DFT results

[DFT-r2SCAN] In8Mg2Sn (P4/mmm, No. 123): B0 = 44 GPa
[DFT-r2SCAN] LaAu2InAl (P4/nmm): B0 = 94 GPa
[r²SCAN+rVV10] S4SbV (C2/m, No. 12): B0 = 39 GPa
[DFT-r2SCAN] CuInSSe (I212121, No. 24): B0 = 67 GPa
[DFT-r2SCAN] Gd2O4Sr (Pnma, No. 62): B0 = 107 GPa
[DFT-r2SCAN] CaNi2P2Sc (P-3m1, No. 164): B0 = 115 GPa
[DFT-r2SCAN] ScIrSi2 (Pnma): B0 = 161 GPa
[DFT-r2SCAN] Ag2Mg7 (P-3m1, No. 164): B0 = 49 GPa
[DFT-r2SCAN] In4Y3 (R-3, No. 148): B0 = 61 GPa
[DFT-r2SCAN] GeHf2Sb (P63/mmc, No. 194): B0 = 115 GPa
[r²SCAN+rVV10] I3Y (R-3, No. 148): B0 = 12 GPa
[DFT-r2SCAN] GeMg2NY (P4/mmm, No. 123): B0 = 96 GPa